DFT results

Task: estimate the the study of adsorption in HSE06 (starting from r2SCAN+rVV10's structures) result for the (111) face of Rb<sub>2</sub>VSe<sub>3</sub> (rubidium vanadium selenide) (space group Fmmm).
Answer: adsorption energy of H by HSE06 0.01 eV

Q: What does the study of adsorption in HSE06 (starting from r2SCAN's structures) give for the (001) face of W<sub>6</sub>AlGe (tungsten aluminum germanide) (space group Pmma)?
A: The adsorption energy of H by HSE06 is -0.64 eV.